cubic aluminium trifluoride, v_{F}^× defect, 32-atom supercell, Al-rich conditions by MACE-MPA-0 (machine-learned potential) -> formation enthalpy 1.79 eV
CSi7 (R3m) by PBE -> average DOS within approximately ±0.4 eV of the Fermi level 0.088 states/eV per atom
HfSSe (#12) by HSE06@PBE -> calculated bandgap 1.40 eV
tetragonal FeTe (P4/nmm) by PBE+D3(BJ) -> unit-cell edge length a 3.603 Å, unit cell dimension c 6.280 Å, ρ 7.474 g/cc, nearest-neighbor distance averaged over all atoms 2.558 Å, avg. interlayer spacing 6.280 Å [experiment: a = 3.821, c = 6.269 Å (tetragonal), density 6.8 g/cm³]